With DFT (PBEsol), we obtain for O3-type sodium cobalt oxide a calculated direct gap Eg,dir of 0.922 eV.

With r²SCAN+D4, we obtain for CaO3 (calcium oxide) (Aea2, no. 41) a calculated direct gap Eg,dir of 3.083 eV.

Calculations on Cs2BaCd2O4 (cesium barium cadmium oxide) (C2/m, no. 12) with r2SCAN meta-GGA yield a calculated direct gap Eg,dir of 2.010 eV.

Calculations on the FrGaSSe (100) surface (P-1, no. 2) (16.6 Å thick layer) with DFT (PBEsol) yield a calculated direct gap Eg,dir of 2.287 eV.